Computed values

Task: estimate the LC-ωPBE-D3(BJ)/SMD//B3LYP-D4 result for the transformation of HF plus SiF(OH)2(NHSiH3) into SiH3(NH2) plus SiF2(OH)2 under aqueous conditions (undissociated molecules at 1 mol/L in pure water, no explicit solvent) (remark: checked against only a few measurements; the continuum hydrates HF too weakly).
Answer: Gibbs energy of reaction at 25 °C -59.4 kJ/mol

Task: estimate the ωB97M-V/SMD//B3LYP-D4 result for the transformation of H2O plus GeF3(OSiH3) into SiH3(OH) plus GeF3(OH) under aqueous conditions (undissociated molecules at 1 mol/L in pure water, no explicit solvent) (remark: checked against only a few measurements).
Answer: Gibbs energy of reaction at 25 °C -7.8 kJ/mol and electronic energy of reaction 5.5 kJ/mol

Q: What does ωB97M-V/SMD//B3LYP-D4 give for the transformation of HF plus GeH2(OH)(GeH3) into H2O plus GeH2F(GeH3) under aqueous conditions (undissociated molecules at 1 mol/L in pure water, no explicit solvent) (remark: checked against only a few measurements; the continuum hydrates HF too weakly)?
A: The Gibbs energy of reaction at 25 °C is -34.3 kJ/mol and the electronic energy of reaction is -41.4 kJ/mol.

Task: estimate the PBE0-D3(BJ)/SMD//B3LYP-D4 result for the transformation of H2O2 plus SiH2(SiH3)2 into H2O plus SiH2(SiH3)(OSiH3) under aqueous conditions (undissociated molecules at 1 mol/L in pure water, no explicit solvent) (remark: checked against only a few measurements).
Answer: Gibbs energy of reaction at 25 °C -463.2 kJ/mol

Task: estimate the ωB97M-V/C-PCM//B3LYP-D4 result for the transformation of Zr(OH)3(NHZr(OH)3) into Zr(OH)3(OP(O)(OH)2) by aqueous H3PO4 with release of Zr(OH)3(NH2) (undissociated molecules at 1 mol/L in pure water, no explicit solvent) (remark: checked against only a few measurements).
Answer: Gibbs energy of reaction at 25 °C -92.6 kJ/mol

Q: What does r2SCAN-D4/SMD//B3LYP-D4 give for the transformation of CH3C(O)OOH plus SiH2(CH3)(SiH2OH) into CH3COOH plus SiH2(CH3)(OSiH2OH) under aqueous conditions (undissociated molecules at 1 mol/L in pure water, no explicit solvent) (remark: checked against only a few measurements)?
A: The Gibbs energy of reaction at 25 °C is -532.3 kJ/mol.

Task: estimate the LC-ωPBE-D3(BJ)/SMD//B3LYP-D4 result for the transformation of H2O2 plus Ge(OH)(GeH3)2(SiH3) into H2O plus Ge(OH)(GeH3)2(OSiH3) under aqueous conditions (undissociated molecules at 1 mol/L in pure water, no explicit solvent) (remark: checked against only a few measurements).
Answer: Gibbs energy of reaction at 25 °C -436.9 kJ/mol

Task: estimate the DLPNO-CCSD(T)/CBS//B3LYP-D4 plus ωB97M-V/SMD solvation result for the transformation of H2O2 plus InCl2(SbH2)(H2O) into H2O plus InCl2(OSbH2)(H2O) under aqueous conditions (undissociated molecules at 1 mol/L in pure water, no explicit solvent) (remark: checked against only a few measurements).
Answer: Gibbs energy of reaction at 25 °C -294.3 kJ/mol

Task: estimate the PBE0-D3(BJ)/SMD//B3LYP-D4 result for the transformation of HF plus SiH2(OH)(AsH2) into SiH2F(OH) plus AsH3 under aqueous conditions (undissociated molecules at 1 mol/L in pure water, no explicit solvent) (remark: checked against only a few measurements; the continuum hydrates HF too weakly).
Answer: Gibbs energy of reaction at 25 °C -99.7 kJ/mol

Task: estimate the ωB97M-V/SMD//B3LYP-D4 result for the aqueous reaction H2O + Si(OH)3(C(SiH3)3) → Si(OH)4 + SiH3(CH(SiH3)2) (undissociated molecules at 1 mol/L in pure water, no explicit solvent) (remark: checked against only a few measurements).
Answer: Gibbs energy of reaction at 25 °C -86.7 kJ/mol and electronic energy of reaction -63.5 kJ/mol

Q: What does ωB97M-V/C-PCM//B3LYP-D4 give for the transformation of Si(OH)3(OCH2CH3) plus H2O into CH3CH2OH plus Si(OH)4 under aqueous conditions (undissociated molecules at 1 mol/L in pure water, no explicit solvent) (remark: checked against only a few measurements)?
A: The Gibbs energy of reaction at 25 °C is -9.5 kJ/mol.

Task: estimate the PBE0-D3(BJ)/SMD//B3LYP-D4 result for the aqueous reaction CH3C(O)OOH + GeF3(GeH3) → CH3COOH + GeF3(OGeH3) (undissociated molecules at 1 mol/L in pure water, no explicit solvent) (remark: checked against only a few measurements).
Answer: Gibbs energy of reaction at 25 °C -317.1 kJ/mol

Task: estimate the ωB97M-V/C-PCM//B3LYP-D4 result for the transformation of Si(CH3)(OSiH3)3 plus HCl into SiCl(CH3)(OSiH3)2 plus SiH3(OH) under aqueous conditions (undissociated molecules at 1 mol/L in pure water, no explicit solvent) (remark: checked against only a few measurements).
Answer: Gibbs energy of reaction at 25 °C 15.1 kJ/mol

Q: What does ωB97M-V/SMD//B3LYP-D4 give for the aqueous reaction CH3C(O)OOH + H14OSi9 (SMILES O[Si]12[SiH2][SiH]3[SiH2][SiH]([SiH2][SiH]1[SiH2]3)[SiH2]2) → CH3COOH + H14O2Si9 (SMILES O[Si]12O[SiH2][SiH]3[SiH2][SiH]([SiH2][SiH]1[SiH2]3)[SiH2]2) (undissociated molecules at 1 mol/L in pure water, no explicit solvent) (remark: checked against only a few measurements)?
A: The Gibbs energy of reaction at 25 °C is -511.5 kJ/mol and the electronic energy of reaction is -519.5 kJ/mol.

Q: What does PBE0-D3(BJ)/SMD//B3LYP-D4 give for CH3COOH(aq) + Si(OH)4(aq) → Si(OH)3(OC(O)(CH3))(aq) + H2O(aq) (undissociated molecules at 1 mol/L in pure water, no explicit solvent) (remark: checked against only a few measurements)?
A: The Gibbs energy of reaction at 25 °C is 24.9 kJ/mol.

Task: estimate the ωB97M-V/C-PCM//B3LYP-D4 result for the transformation of Si(CH3)3(OSiH3) plus HCl into SiCl(CH3)3 plus SiH3(OH) under aqueous conditions (undissociated molecules at 1 mol/L in pure water, no explicit solvent) (remark: checked against only a few measurements).
Answer: Gibbs energy of reaction at 25 °C -0.4 kJ/mol

Task: estimate the r2SCAN-D4/SMD//B3LYP-D4 result for the transformation of H2O2 plus GeHF2(SiH3) into H2O plus GeHF2(OSiH3) under aqueous conditions (undissociated molecules at 1 mol/L in pure water, no explicit solvent) (remark: checked against only a few measurements).
Answer: Gibbs energy of reaction at 25 °C -434.5 kJ/mol

Q: What does r2SCAN-D4/SMD//B3LYP-D4 give for the aqueous reaction H2O + Ti(OH)2(OOH)(NHTi(OH)3) → Ti(OH)3(OOH) + Ti(OH)3(NH2) (undissociated molecules at 1 mol/L in pure water, no explicit solvent) (remark: checked against only a few measurements)?
A: The Gibbs energy of reaction at 25 °C is -41.6 kJ/mol.

Q: What does ωB97M-V/C-PCM//B3LYP-D4 give for the aqueous reaction H8F2O5Si5 (SMILES F[Si]1(F)O[SiH2]O[SiH2]O[SiH2]O[SiH2]O1) + H3PO4 → SiF2(OP(O)(OH)2)(OSiH2OSiH2OSiH2OSiH2OH) (undissociated molecules at 1 mol/L in pure water, no explicit solvent) (remark: checked against only a few measurements)?
A: The Gibbs energy of reaction at 25 °C is 44.5 kJ/mol.

Q: What does LC-ωPBE-D3(BJ)/SMD//B3LYP-D4 give for the aqueous reaction HOOCCOOH + Sn(OH)3(OSn(OH)3) → Sn(OH)3(OC(O)(C(O)(OH))) + Sn(OH)4 (undissociated molecules at 1 mol/L in pure water, no explicit solvent) (remark: checked against only a few measurements)?
A: The Gibbs energy of reaction at 25 °C is -13.2 kJ/mol.

Task: estimate the r2SCAN-D4/SMD//B3LYP-D4 result for the transformation of HF plus GeH(OH)2(GeH3) into H2 plus GeF(OH)2(GeH3) under aqueous conditions (undissociated molecules at 1 mol/L in pure water, no explicit solvent) (remark: checked against only a few measurements; the continuum hydrates HF too weakly).
Answer: Gibbs energy of reaction at 25 °C -64.4 kJ/mol

Task: estimate the ωB97M-V/SMD//B3LYP-D4 result for the transformation of HF plus SiF2(OH)2 into H2O plus SiF3(OH) under aqueous conditions (undissociated molecules at 1 mol/L in pure water, no explicit solvent) (remark: checked against only a few measurements; the continuum hydrates HF too weakly).
Answer: Gibbs energy of reaction at 25 °C -19.9 kJ/mol and electronic energy of reaction -29.2 kJ/mol

Task: estimate the DLPNO-CCSD(T)/CBS//B3LYP-D4 plus ωB97M-V/SMD solvation result for the transformation of H3PO4 plus Te(GeH3)(GeH2OH) into P(O)(OH)2(OGeH2OH) plus TeH(GeH3) under aqueous conditions (undissociated molecules at 1 mol/L in pure water, no explicit solvent) (remark: checked against only a few measurements).
Answer: Gibbs energy of reaction at 25 °C 15.6 kJ/mol

Q: What does DLPNO-CCSD(T)/CBS//B3LYP-D4 plus ωB97M-V/SMD solvation give for the aqueous reaction H2O + H6O9Si3 (SMILES O[Si]1(O)O[Si](O)(O)O[Si](O)(O)O1) → Si(OH)3(OSi(OH)2(OSi(OH)3)) (undissociated molecules at 1 mol/L in pure water, no explicit solvent) (remark: checked against only a few measurements)?
A: The Gibbs energy of reaction at 25 °C is 23.6 kJ/mol.